- Ga3AlNAs3 (Pmm2), Cd_Ga defect (site 3 of 3), 1 in every 12 substituted: DFT-PBEsol substitutional energy 0.7 eV
- Au3In4 (I-43d), Ag_Au defect, 1 in every 12 substituted: PET-OMAD-S (machine-learned potential) substitutional energy 0.5 eV
- ordered ScTa0.5Nb0.5O4 (C2), N_O defect (site 4 of 4), 1 in every 32 substituted: DFT-r2SCAN substitutional energy 5.4 eV
- K2NaIrCl6 (I4/m), I_Cl defect (2-fold site), 1 in every 18 substituted: SevenNet-l3i5 (machine-learned potential) substitutional energy 1.0 eV